{"formula": "Ni3N", "sg": "P6322", "case": "neutral N vacancy, 24-atom cell", "xc": "DFT-LDA", "average DOS within approximately ±0.4 eV of the Fermi level [states/eV per atom]": 1.020}
{"formula": "monoclinic Al2In2OS5(100) surface", "sg": "C2", "case": "18.1-Å-thick slab", "xc": "GGA-PBEsol", "surface energy σ [J/m²]": 0.54}
{"formula": "rhombohedral Ga2NP", "sg": "R3m", "xc": "PBEsol+D3", "remark": "doubtful", "average DOS within approximately ±0.4 eV of the Fermi level [states/eV per atom]": 0.065}
{"formula": "MgPb", "sg": "R-3m", "case": "(11-20) surface, 7.1 Å film", "xc": "GGA-PBEsol", "workfunction [eV]": 3.57}
{"formula": "trigonal S4SnZr", "sg": "P-3m1", "xc": "HSE06@PBE", "calculated maximum bandgap in the neighbourhood of the Fermi energy [eV]": 1.662, "calculated HOMO-LUMO gap [eV]": 1.662}
{"formula": "monoclinic Ge2Si2TiZr", "sg": "P2", "xc": "r²SCAN", "a-axis length [Å]": 6.204, "cell parameter along the b axis [Å]": 5.049, "c-axis lattice parameter [Å]": 6.207, "density ρ [g cm⁻³]": 5.819, "mean nearest-neighbour (NN) spacing [Å]": 2.610, "conventional-cell β [deg]": 91.36}
{"formula": "triclinic ordered Al0.25In1.75O3", "sg": "P1", "xc": "MACE-MPA-0+D3(BJ) (machine-learned potential)", "E_form [eV atom⁻¹]": -1.93}
{"formula": "tetragonal Lu2NbO16Si4Ta", "sg": "P-4m2", "case": "neutral Si vacancy defect (Vac_Si) (site 1 of 3), 24 atoms per supercell", "xc": "GGA-PBE", "net spin magnetisation per cell [Bohr magnetons]": 2}
{"formula": "monoclinic Al3Cu(010) surface", "sg": "C2/m", "case": "4.2-Å-thick slab", "xc": "GGA-PBEsol", "calculated VBM–CBM gap [eV]": 0.00}
{"formula": "orthorhombic ordered TiGa0.5Al0.5(110) surface", "sg": "Pmmm", "case": "6.9-Å-thick slab", "xc": "r²SCAN", "average DOS within approximately ±0.2 eV of the Fermi level [states/eV per atom]": 1.030}
{"formula": "GaAlBAs3", "sg": "P3m1", "case": "(11-20) surface, 3.8 Å film", "xc": "GGA-PBE", "ionisation energy [eV]": 5.48}
{"formula": "Fe", "sg": "Fm-3m", "case": "(001) surface, 18.7 Å film", "xc": "GGA-PBEsol", "remark": "doubtful", "average DOS within approximately ±0.2 eV of the Fermi level [states/eV per atom]": 1.803}
{"formula": "L12 CuNi3(111) surface", "case": "10.1-Å-thick slab", "xc": "WC", "workfunction [eV]": 5.18}
{"formula": "rhombohedral ordered Hf0.5Zr0.5C(11-20) surface", "sg": "R-3m", "case": "9.8-Å-thick slab", "xc": "GGA-PBEsol", "average DOS within approximately ±0.2 eV of the Fermi level [states/eV per atom]": 0.343}
{"formula": "hexagonal MnTe(11-20) surface", "sg": "P63/mmc", "case": "4.1-Å-thick slab", "xc": "HSEsol", "remark": "not the ground state", "net magnetization [μB/atom]": 2.50}
{"formula": "tetragonal AgCu", "sg": "P4/nmm", "case": "Cd substituting for Cu (Cd_Cu), Cd doping level: 25%", "xc": "AM05", "average DOS within approximately ±0.4 eV of the Fermi level [states/eV per atom]": 0.285}
{"formula": "monoclinic Mo2Nb2W3", "sg": "C2/m", "xc": "r²SCAN", "average DOS within approximately ±0.2 eV of the Fermi level [states/eV per atom]": 0.426}
{"formula": "monoclinic ordered Na2Se2.5S0.5", "sg": "Cm", "xc": "vdW-DF-cx", "energy of mixing ΔE_mix (reference states: Na2S3 and Na2Se3, both in space group Cmc21) [meV atom⁻¹]": 19.50}
{"formula": "monoclinic CdMgO8Zn6", "sg": "Pm", "xc": "SevenNet-0 (machine-learned potential)", "isotropic aggregate V_S [km/s]": 2.612, "Debye temperature Θ_D from the average sound velocity [K]": 373.6}
{"formula": "monoclinic AlCl3", "sg": "C2/m", "case": "isolated sheet, 4-layer", "xc": "PBE0@PBE", "electron affinity (EA) [eV]": 1.65}
{"formula": "MoSeTe", "sg": "P63mc", "xc": "GGA-PBE", "average electron effective mass [m_e]": 0.49}
{"formula": "RuPdZnPb", "sg": "P4mm", "case": "(110) surface, 6.8 Å film", "xc": "rev-vdW-DF2", "average DOS within approximately ±0.2 eV of the Fermi level [states/eV per atom]": 0.718}
{"formula": "GaAl2As3", "case": "(100) film, about 8 Å thick ({110} on the underlying cubic axes)", "xc": "revPBE", "electron affinity (EA) [eV]": 3.99}
{"formula": "rhombohedral GaInPSb", "sg": "R3m", "case": "Ti substituting for Ga (Ti_Ga), 1-in-7 replacement", "xc": "DFT-LDA", "average DOS within approximately ±0.4 eV of the Fermi level [states/eV per atom]": 0.307}
{"formula": "cubic O3SrTi", "sg": "Pm-3m", "experiment": "band gap 3.2 eV (298 K)", "xc": "HSE", "calculated VBM–CBM gap [eV]": 3.34}
{"formula": "SnCuO2", "sg": "P4mm", "xc": "PBE+D3", "average DOS within approximately ±0.2 eV of the Fermi level [states/eV per atom]": 0.412, "mean Fermi speed [10⁵ m/s]": 3.561}
{"formula": "TaNbPt2SSe7", "sg": "Pm", "xc": "MS2", "remark": "doubtful: it includes the strain energy of another functional's geometry", "E_form [eV atom⁻¹]": -0.52}
{"formula": "ilmenite NaSbO3", "sg": "R-3", "case": "(10-11) surface, 18.0 Å film", "xc": "GGA-PBE", "mean nearest-neighbour (NN) spacing [Å]": 2.062, "z_max − z_min of the slab's atomic positions [Å]": 17.64, "shortest interatomic distance [Å]": 1.867}
{"formula": "monoclinic As2GaIn4P3", "sg": "Cm", "case": "neutral Ga-on-In antisite defect (Ga_In) (site 1 of 4), 30 atoms per supercell", "xc": "GGA-PBEsol", "average outward displacement of the defect's nearest neighbors [Å]": -0.140, "largest displacement magnitude among host-lattice atoms [Å]": 0.143}
{"formula": "orthorhombic ordered CuCl0.5I0.5", "sg": "Pmc21", "xc": "PET-OMAD-S (machine-learned potential)", "bulk modulus K [GPa]": 54}
{"formula": "rhombohedral Sb2Te3", "sg": "R-3m", "case": "isolated sheet, thickness 1 layer", "xc": "PBE+D4", "electron affinity (EA) [eV]": 4.15}
{"formula": "tetragonal ordered Al0.75Ga0.25Te", "sg": "I-42m", "xc": "GGA-PBE", "cell volume per atom [Å³ per atom]": 28.6}